When Sc<sub>3</sub>Zn<sub>2</sub>Sn [No. 123] is calculated with TM (remark: doubtful: it includes the strain energy of another functional's geometry), the energy of formation is -0.47 eV/atom.